compound; space group; case; method; remark; result
monoclinic CaMnF5; C2/c; substitutional Bi on the Ca site (Bi_Ca), substitution level 1/4; r2SCAN+rVV10; not the ground state; "net spin moment of the cell 17 μB; largest spin moment on one atom 3.680 μB"
rhombohedral MgZn6O7; R3m; neutral Zn vacancy defect (Vac_Zn) (site 5 of 6), 42 atoms/cell; PBE0; -; "net spin moment of the cell 2 μB; largest spin moment on one atom 0.620 μB"
orthorhombic BiSeI; Pnma; substitutional Te on the I site (Te_I), substitution level 1/8; PBEsol; -; "net spin moment of the cell 0.998 μB; largest spin moment on one atom 0.336 μB"
orthorhombic Ta3Nb2Fe; Cmmm; neutral Ta-on-Nb antisite defect (Ta_Nb), 24 atoms/cell; HSE03; doubtful; net spin moment of the cell 4.97 μB
HfGeO4; I41/a; Cu substituting for Ge, 1 in 4; PBEsol; -; "net spin moment of the cell 1 μB; largest spin moment on one atom 0.350 μB"
2H-MoSe2; P63/mmc; Y substituting for Mo, 1 in 8; PBEsol+SOC; doubtful: the moment doesn't fit the electron count, so bands are partly filled on this k-mesh; "net spin moment of the cell 2.057 μB; largest spin moment on one atom 0.410 μB; largest orbital moment on one atom, in size 0.027 μB"
CsH2AsO4; Fdd2; Cl substituting for O (site 1 of 2), 1 in 16; r²SCAN; -; "net spin moment of the cell 1 μB; largest spin moment on one atom 0.177 μB"
zinc blende AlP; F-43m; substitutional Te on the Al site (Te_Al), Te doping level: 3.7%; mTASK; doubtful; "net spin moment of the cell 0.470 μB; largest spin moment on one atom 0.072 μB"